Calculated properties

| Compound | Space group | Case | Functional | Remark | Result |
|---|---|---|---|---|---|
| Ca₂SrO₃ | No. 164 | - | r2SCAN meta-GGA | - | lattice thermal conductivity κ_a at 300 K from r2SCAN BTE calculations 9.52 W m⁻¹ K⁻¹; κ_lat,b (300 K, BTE, r2SCAN) 9.52 W m⁻¹ K⁻¹; κ_ph ∥ c (300 K, BTE, r2SCAN) 8.28 W m⁻¹ K⁻¹; mean free path above which phonons carry half of the heat at 300 K (Boltzmann transport, r²SCAN) 31.7 nm; directionally averaged lattice thermal conductivity κ_l at 300 K for a monoisotopic composition (Peierls–Boltzmann equation, r2SCAN) 9.19 W m⁻¹ K⁻¹; 4ph scattering rate Γ_4ph normalised by the total rate for heat-carrying modes at 300 K (BTE with r2SCAN force constants) 6.4 % |
| Fe8Al3 | R-3m | (10-11) surface | r2SCAN meta-GGA | - | vacuum work function 4.06 eV |
| TiTa6Mo5 | Cmmm | (132) surface | r²SCAN+rVV10 | - | surface energy σ 3.03 J/m2 |
| HfSrGeO₅ | No. 15 | - | PBE0 | without LO-TO splitting | top zone-centre optical mode 875 cm-1 |